First-principles data

Within HSE12, the (100) surface of CoAg3Cu2 (C2/m) (12.3 Å thick) is found to have a calculated band gap of 0.00 eV.

CoIn6Bi2 (P-62m) was studied in vdW-DF3-opt1, where its density of states within about 0.2 eV of the Fermi level equals 0.588 states/eV per atom.

Within HSE, the (11-20) surface of Ge2STe (R3m) (8.0 Å film) is found to have an electron affinity of 3.89 eV.

Within GGA-PBEsol, As substituting for N (site 2 of 4) in Ga5Al3N4P4 (R3m) (1 in 12) is found to have a calculated gap between filled and empty levels of 0.000 eV.

La2Ta2O5Se2 (I4/mmm) was studied in vdW-DF3-opt2 (remark: doubtful: the average over energy may be far from the value at the Fermi level itself, and can even change the other way), where its density of states within about 0.4 eV of the Fermi level equals 0.344 states/eV per atom.

Within GGA-PBEsol, Rh_Ni in wolframite-type nickel molybdate (1 of 4 replaced) (remark: not the ground state) is found to have a calculated gap between filled and empty levels of 0.000 eV.

Sn_In (next to 3 As and 1 Sb) in ordered In0.2Al0.8As0.5Sb0.5 (P1) (1 of 4 replaced) was studied in DFT-LDA, where its calculated widest gap near the Fermi level equals 0.374 eV and its calculated gap between filled and empty levels equals 0.000 eV.

Experimentally, Pb2SiO4 (phase not stated) has a formation enthalpy of -312.7 kcal/mol, or -1.937 eV/atom (298 K). Within SCAN+rVV10, lead orthosilicate (Pnma) (remark: doubtful: it includes the strain energy of another functional's geometry) is found to have an energy of formation of -2.05 eV/atom.

Within DFT-LDA, GaAlBN3 (Cmc21) is found to have a calculated widest gap near the Fermi level of 3.665 eV and a calculated gap between filled and empty levels of 3.665 eV.

Within r²SCAN, the (100) surface of Fe2Zr2CSi2 (C2/m) (11.9 Å thick) (remark: doubtful: it includes the strain energy of another functional's geometry) is found to have a surface energy of 2.48 J/m2.

Within EV93, the (010) surface of potassium manganese chloride (P21/m) (7.8 Å thick) (remark: not the ground state) is found to have an ionization energy of 5.48 eV.

Within GGA-PBEsol, Cs_Ba (8-fold site) in Ba3Mn2S6 (Fmmm) (1 of 9 replaced) is found to have a density of states within about 0.4 eV of the Fermi level of 0.359 states/eV per atom, a spin polarisation near the Fermi level of 67.75 %, a net spin moment of the cell of 23.58 μB and a largest spin moment on one atom of 3.377 μB.